Simulation summary

Compound, Space group, Case, Functional, Remark, Result, observed
Mg-Ta-Rh compound MgTaRh2, I4/mmm, -, hybrid DFT (HSE06), doubtful: it includes the strain energy of another functional's geometry, E_f -0.8 eV/atom, -
β-beryllium oxide, -, "Se dopant on a Be site (SeBe), 1 in 16", HSE12, -, calculated largest energy gap near the Fermi level 3.700 eV; calculated occupied-unoccupied gap 3.700 eV, "undoped BeO (P63mc): band gap = 10.59 eV (ground-state structure, not zinc-blende; at Γ)"
CsAu2P, Cmcm, "(010) surface, 21.6 Å film", DFT (r2SCAN), -, electron affinity χ 2.1 eV, -
barium indium tantalum oxide (BaInTaO5), -, "(110) surface slab, about 11 Å thick (on the ordered crystal's own axes), with Pb for the outermost Ba", DFT-PBEsol, -, electron affinity χ 3.6 eV, -
K2Ag2GeS4, Fddd, -, DFT (r2SCAN), -, cell parameter a 6.378 Å; lattice parameter b 13.38 Å; c 21.07 Å, -
La3Si2N3O4, I-4m2, "neutral vacant N site (VN) (site 1 of 2), 48-atom cell, from the pure elements", r²SCAN+D3(BJ)-ATM, doubtful: the cell isn't fully relaxed, ΔE_f 3.4 eV, -
Ti-Co compound Ti3Co5, Pbam, "neutral H interstitial (H_i), 32-atom cell", DFT (r2SCAN), doubtful, DOS near E_F (about ±0.4 eV) 0.645 states/eV per atom; spin polarization P close to the Fermi level -3.62 %; largest on-site spin moment 1.531 μ_B, -
Ca2CdO3, -, "(001) film, about 10 Å thick ({110} on the underlying cubic axes)", DFT (r2SCAN), -, "calculated direct gap E_g,dir 1.900 eV", -
Fe2PtNiN, P4/mmm, "Co substituting for Ni, 1 in 6", DFT (r2SCAN), -, cell parameter a 3.857 Å; c 3.782 Å; average nearest-neighbor distance at the 2-coordinate dopant site 1.908 Å; ΔV/V (per-atom volumes) -0.044 %, -
Ti-Pt compound Ti2Pt3, Cmcm, "(001)-oriented surface, 9.2 Å film", HSE12, -, electron work function 4.6 eV, -
germanium ditelluride, I-42d, -, HSE12, -, calculated band gap 0.4 eV, "GeTe2 (phase not stated): optical gap = 0.84 eV (film, annealed at 60 °C, partly crystallised, Tauc plot)"
tin tantalum vanadium sulfide (SnTaVS6), Cm, "2D sheet, 1 layer", r²SCAN+D3(BJ), "doubtful: the average over energy may be far from the value at the Fermi level itself, and can even change the other way", DOS near E_F (about ±0.2 eV) 0.129 states/eV per atom, -